Simulation summary

Crystal	Space group	Functional	Curie temperature [K]	T<sub>MFA</sub> [K]	Weiss temperature [K]	Width of the magnon spectrum [meV]	Spin wave stiffness D [meV Å²]	A<sub>exch</sub> [pJ/m]
monoclinic Cr<sub>5</sub>InSe<sub>8</sub>	#12	r²SCAN	150	253	237	69	72	1.4